First-principles data

## interfacial As-vacancy–2F complex at the Al₂O₃/GaAs(001) interface with Ga termination, distance into GaAs from interface 1: 1.7 Å (upper cation-terminated (001) face of GaAs, Al₂O₃ overlayer)
r2SCAN results
remark: one site in one model; the defect moves or rebonds away from this site; includes a wider rearrangement of the stack; a lower state of another sort isn't counted; not checked against measurements
binding energy (positive if bound) relative to 2 separate atoms of interstitial F 8.4 Å into the GaAs (Fermi level at the VBM of GaAs): 4.71 eV
binding energy (positive if bound) relative to 2 separate atoms of interstitial F 8.4 Å into the GaAs (Fermi level at mid-gap of GaAs): 3.86 eV